Calculated properties

brownmillerite-type Ca2Fe2O5 / HSEsol / calculated direct band gap: 3.25 eV
Y2Mo4O15 (space group P21/c, monoclinic), based on the r2SCAN crystal structure / HSE / calculated direct band gap: 4.86 eV
BaZnOS (space group Cmcm), on the r2SCAN structure / an optimally tuned hybrid with spin-orbit coupling / calculated direct band gap: 4.45 eV
Hg3Se2Br2 (space group C2/m, monoclinic) / HSE / calculated direct band gap: 2.61 eV [expt.: band gap = 2.22 eV (direct)]
rock-salt BaTe (space group Fm-3m), on the r2SCAN+rVV10 structure / QSGW with the vertex / calculated direct band gap: 3.52 eV
Sr2SnS3F2 (space group Pnma, orthorhombic) / DFT-LDA / calculated direct band gap: 1.91 eV
cubanite (CuFe2S3) / r²SCANh / calculated direct band gap: 1.72 eV
PbCuAsS3 (space group Pmn21), on the r2SCAN structure / an optimally tuned hybrid with spin-orbit coupling / calculated direct band gap: 1.40 eV [expt.: band gap = 1.31 eV (orthorhombic)]